Calculated properties

HfAl2 in No. 65, (310) slab
functional: DFT-r2SCAN
electron work function: 4.13 eV

Mo3PtN in Pm-3m, (110) surface
functional: DFT-r2SCAN
electron work function: 3.64 eV

La3O4 in No. 166, (01-15) slab
functional: DFT-r2SCAN
electron work function: 2.57 eV

Y6Hf7P14 in No. 148, (10-11) slab
functional: DFT-r2SCAN
electron work function: 4.15 eV

LiRh5In6 in No. 59, (001) slab
functional: r2SCAN+rVV10
electron work function: 4.04 eV

Sc5CoGa2 in No. 55, (201) slab
functional: DFT-r2SCAN
electron work function: 3.69 eV

VMnP in Pnma, (013) surface
functional: DFT-r2SCAN
electron work function: 4.13 eV

Zr3AlGe2Si3 in No. 63, (001) slab
functional: DFT-r2SCAN
electron work function: 4.22 eV

Ti5Ga2 in No. 11, (112) slab
functional: DFT-PBEsol
electron work function: 4.14 eV

W2Co3Si Laves phase, (11-22) slab
functional: DFT-r2SCAN
electron work function: 4.48 eV

Hf2Ni in No. 140, (312) slab, non-spin-polarized
functional: DFT-r2SCAN
electron work function: 3.92 eV

Ti6N5 in No. 12, (10-1) slab
functional: DFT-PBEsol
electron work function: 3.07 eV

Zr3NiSi3 in C2/m, (20-1) surface, no spin
functional: DFT-r2SCAN
electron work function: 3.07 eV

Pt2Cu in Pnma, (013) surface
functional: r2SCAN+rVV10
electron work function: 5.52 eV

Fe2GaB2 in Cmmm, (111) surface
functional: DFT-r2SCAN
electron work function: 4.71 eV

Sc4TaN5 in No. 71, (105) slab
functional: r2SCAN+rVV10
electron work function: 2.39 eV

FeCo4Al in No. 12, (11-2) slab
functional: DFT-r2SCAN
electron work function: 4.78 eV

SrCaPd in No. 62, (201) slab
functional: DFT-r2SCAN
electron work function: 2.66 eV

NiAs-type NbS, (20-21) slab
functional: DFT-r2SCAN
electron work function: 3.89 eV

AcAl2 in No. 227, (331) slab
functional: DFT-r2SCAN
electron work function: 2.91 eV

Nb2CoOsSn2 in No. 122, (100) slab
functional: DFT-r2SCAN
electron work function: 3.89 eV

Zr2SiAs in No. 194, (10-11) slab
functional: DFT-r2SCAN
electron work function: 3.77 eV

Ti12O23 in No. 12, (001) slab
functional: DFT-r2SCAN
electron work function: 5.06 eV

Sr3Pt2Cu in No. 62, (201) slab
functional: DFT-r2SCAN
electron work function: 2.91 eV